Calculated properties

Calculations on the Si_Hf–Si_Hf pair in monoclinic HfO2 (charge -1, spin 1/2, about C1 symmetry, nucleus: O with 1 Si at 1.67 Å and 2 Hf at 2.12 to 2.19 Å, 1.67 Å from the atom with the most spin) with HSE06 hybrid DFT (remark: this charge is never the stable one) yield an isotropic part of the ¹⁷O hyperfine tensor of -52.5 MHz, an axial component of the ¹⁷O hyperfine tensor, (A∥ − A_iso)/2 of -7.64 MHz, an e²qQ/h for ¹⁷O of -3.51 MHz, an asymmetry parameter η of 0.57, a net unpaired spin inside the atomic Voronoi polyhedron of 0.046 electrons and a net s-electron spin within the atom's projector augmented-wave sphere of 0.006 electrons.
Calculations on the Y_Al–Ge_Al pair in alpha-Al2O3 (charge 0, spin 1/2, about C3 symmetry, nucleus: O with 3 Al at 1.84 to 1.96 Å and 1 Ge at 1.98 Å, 1.98 Å from the atom with the most spin, mean of 3 alike) with r2SCAN on HSE06 geometries (remark: this charge is never the stable one; in a test radical the isotropic part was over 25% off the all-electron value) yield an isotropic part of the ¹⁷O hyperfine tensor of -132 MHz and an axial component of the ¹⁷O hyperfine tensor, (A∥ − A_iso)/2 of -18.8 MHz.